DFT results

gas-phase dissociative ionization e⁻ + Hf(OiPr)4 → Hf(OiPr)3⁺ + OiPr + 2 e⁻
functional: PBE0-D3(BJ)//ωB97X-D3(BJ)
remark: not checked against measurements
reaction threshold energy from thermochemistry at 0 K: 10.67 eV

dissociative electron ionisation of an isolated TaCl<sub>5</sub>(OH<sub>2</sub>) molecule into TaCl<sub>5</sub>⁺, neutral H<sub>2</sub>O and 2 outgoing electrons
functional: r2SCAN-D4//ωB97X-D3(BJ)
remark: not checked against measurements
reaction threshold energy from thermochemistry at 0 K: 10.79 eV

the gas-phase dissociative ionization e⁻ + TaOBr → TaO⁺ + Br + 2 e⁻
functional: ωB97M-V//ωB97X-D3(BJ)
remark: not checked against measurements; a ground state's spin is unsure
reaction threshold energy from thermochemistry at 0 K: 11.61 eV

gas-phase dissociative ionization e⁻ + Si(OH)(OEt) → Si(OH) + OEt⁺ (rearranged) + 2 e⁻
functional: r2SCAN-D4//ωB97X-D3(BJ)
remark: not checked against measurements
reaction threshold energy from thermochemistry at 0 K: 10.98 eV

dissociative electron capture by gaseous As(O)H to give AsH⁻ and atomic oxygen
functional: PBE0-D3(BJ)//ωB97X-D3(BJ)
remark: not checked against measurements
reaction threshold energy from thermochemistry at 0 K: 3.38 eV

dissociative electron capture by gaseous RhBr(CO)<sub>3</sub> to give Rh(CO)<sub>3</sub>⁻ and atomic bromine
functional: ωB97M-V//ωB97X-D3(BJ)
remark: not checked against measurements
reaction threshold energy from thermochemistry at 0 K: 1.02 eV

dissociative electron ionisation of an isolated AlCl2(AsH3) molecule giving neutral AlCl(AsH3), Cl⁺ and 2 outgoing electrons
functional: ωB97M-V//ωB97X-D3(BJ)
remark: not checked against measurements
reaction threshold energy from thermochemistry at 0 K: 16.11 eV

the gas-phase dissociative electron attachment e⁻ + W(NtBu)2 → W(NtBu)⁻ + NtBu
functional: PBE0-D3(BJ)//ωB97X-D3(BJ)
remark: not checked against measurements
reaction threshold energy from thermochemistry at 0 K: 4.72 eV

gas-phase dissociative electron attachment e⁻ + Hf(OEt)4 → Hf(OEt)3 + OEt⁻
functional: ωB97M-V//ωB97X-D3(BJ)
remark: not checked against measurements
reaction threshold energy from thermochemistry at 0 K: 3.52 eV

gas-phase dissociative electron attachment e⁻ + RhCp(CO)(PMe3) → Rh(CO)(PMe3) + Cp⁻
functional: r2SCAN-D4//ωB97X-D3(BJ)
remark: not checked against measurements
reaction threshold energy from thermochemistry at 0 K: 2.14 eV

dissociative electron capture by gaseous WH<sub>5</sub> to give WH<sub>4</sub> + H⁻
functional: ωB97M-V//ωB97X-D3(BJ)
remark: not checked against measurements
reaction threshold energy from thermochemistry at 0 K: 1.51 eV

gas-phase DEA channel CH<sub>3</sub>OO + e⁻ → O<sub>2</sub>⁻ + CH<sub>3</sub>, parent molecule: methylperoxyl radical
functional: CCSD(T)//ωB97X-D3(BJ)
remark: not checked against measurements
reaction threshold energy from thermochemistry at 0 K: 0.90 eV